Computed values

ZnInGaSe2S2 (space group No. 1) by r2SCAN (remark: signs depend on the cell's orientation) → piezo constant e31 -0.05 C m⁻², piezo constant e32 0.05 C m⁻², piezo constant e33 0.00 C m⁻², piezo constant e34 0.01 C m⁻², piezo constant e35 -0.04 C m⁻², piezo constant e36 0.21 C m⁻²
Ca4Al2(CO3)(OH)12·5H2O (space group No. 1) by r²SCAN+rVV10 and r²SCAN (remark: signs depend on the cell's orientation) → piezo constant e31 0.01 C m⁻², piezo constant e32 0.01 C m⁻², piezo constant e33 0.02 C m⁻², piezo constant e34 -0.02 C m⁻², piezo constant e35 0.01 C m⁻², piezo constant e36 0.02 C m⁻²
ZnTiSb2O6 (space group No. 1) by r2SCAN (remark: signs depend on the cell's orientation) → piezo constant e21 0.19 C m⁻², piezo constant e22 -0.64 C m⁻², piezo constant e23 -0.51 C m⁻², piezo constant e24 0.35 C m⁻², piezo constant e25 -0.06 C m⁻², piezo constant e26 0.60 C m⁻²
Ca7H12Cl2 (space group No. 174) by r2SCAN (remark: signs depend on the cell's orientation) → piezo constant e11 0.14 C m⁻², piezo constant e22 0.10 C m⁻²